tetragonal CrNiPd2 (space group P4/mmm, tetragonal) | r2SCAN meta-GGA | avg. Im ε_inter for λ from 800 to 2500 nm 41
tetragonal Zr4RuRh3 (space group P4/mmm, tetragonal) | r2SCAN meta-GGA | avg. Im ε_inter for λ from 800 to 2500 nm 27
Ba2Pd6GaGe (space group C2/m) | r2SCAN meta-GGA | avg. Im ε_inter for λ from 800 to 2500 nm 23
orthorhombic Ba2PdGe (space group Amm2, orthorhombic) | r2SCAN meta-GGA | avg. Im ε_inter for λ from 800 to 2500 nm 14
rhombohedral Y3ScAl8 (space group R3m, rhombohedral) | r2SCAN meta-GGA | avg. Im ε_inter for λ from 800 to 2500 nm 29
orthorhombic Sc2Se (space group Cmcm, orthorhombic) | r2SCAN meta-GGA | avg. Im ε_inter for λ from 800 to 2500 nm 16
monoclinic Y4Ga2Si5 (space group P2/m, monoclinic) | r2SCAN meta-GGA | avg. Im ε_inter for λ from 800 to 2500 nm 26
Eu2O2S (space group P-3m1) | r2SCAN meta-GGA | avg. Im ε_inter for λ from 800 to 2500 nm 5.2
monoclinic La4PtPSe2 (space group P2/m, monoclinic) | r²SCAN+rVV10 | avg. Im ε_inter for λ from 800 to 2500 nm 13
VWP2 (space group P-3m1) | r2SCAN meta-GGA | avg. Im ε_inter for λ from 800 to 2500 nm 32
Ta4Ir5Ga (space group Pmmm) | r2SCAN meta-GGA | avg. Im ε_inter for λ from 800 to 2500 nm 27
orthorhombic LaRh3Sb (space group Cmcm, orthorhombic) | r2SCAN meta-GGA | avg. Im ε_inter for λ from 800 to 2500 nm 40
NiPt2 (space group P-3m1) | r2SCAN meta-GGA | avg. Im ε_inter for λ from 800 to 2500 nm 55
orthorhombic BaPd5Ga2 (space group Immm, orthorhombic) | r2SCAN meta-GGA | avg. Im ε_inter for λ from 800 to 2500 nm 28
HfAuAl2 (space group P4/mmm) | r2SCAN meta-GGA | avg. Im ε_inter for λ from 800 to 2500 nm 18
Sr2PdGe2 (space group C2/m) | r2SCAN meta-GGA | avg. Im ε_inter for λ from 800 to 2500 nm 17
monoclinic Ta4BC (space group P2/m, monoclinic) | r2SCAN meta-GGA | avg. Im ε_inter for λ from 800 to 2500 nm 25
orthorhombic MoGaGe (space group Fdd2, orthorhombic) | r2SCAN meta-GGA | avg. Im ε_inter for λ from 800 to 2500 nm 8.7
tetragonal LaMgSn2 (space group I-42m, tetragonal) | r2SCAN meta-GGA | avg. Im ε_inter for λ from 800 to 2500 nm 35
orthorhombic HfZrGa (space group Fmmm, orthorhombic) | r2SCAN meta-GGA | avg. Im ε_inter for λ from 800 to 2500 nm 30
YZr2Ga4 (space group I4/mmm) | r2SCAN meta-GGA | avg. Im ε_inter for λ from 800 to 2500 nm 28
tetragonal Zr2CrIr2CuAl2 (space group P-4m2, tetragonal) | r2SCAN meta-GGA | avg. Im ε_inter for λ from 800 to 2500 nm 16
tetragonal Y2MgGa (space group P4/mmm, tetragonal) | r2SCAN meta-GGA | avg. Im ε_inter for λ from 800 to 2500 nm 32
SmCoGa4 (space group Cmcm) | r2SCAN meta-GGA | avg. Im ε_inter for λ from 800 to 2500 nm 40
tetragonal LaPt3Sb (space group I4mm, tetragonal) | r2SCAN meta-GGA | avg. Im ε_inter for λ from 800 to 2500 nm 34
tetragonal Fe3Sn (space group I4/mmm, tetragonal) | r2SCAN meta-GGA | avg. Im ε_inter for λ from 800 to 2500 nm 21
BaCuSn2 (space group Cmcm) | r2SCAN meta-GGA | avg. Im ε_inter for λ from 800 to 2500 nm 18
rhombohedral Yb2FeAl3 (space group R-3m, rhombohedral) | r2SCAN meta-GGA | avg. Im ε_inter for λ from 800 to 2500 nm 45
Ti8CuC4 (space group C2/m) | r2SCAN meta-GGA | avg. Im ε_inter for λ from 800 to 2500 nm 37
tetragonal RhIrPt (space group I4mm, tetragonal) | r2SCAN meta-GGA | avg. Im ε_inter for λ from 800 to 2500 nm 85
tetragonal Y2NbRh5Ga2 (space group P4/mbm, tetragonal) | r2SCAN meta-GGA | avg. Im ε_inter for λ from 800 to 2500 nm 35
monoclinic Sc4SiTeSe2 (space group P2/m, monoclinic) | r2SCAN meta-GGA | avg. Im ε_inter for λ from 800 to 2500 nm 8.2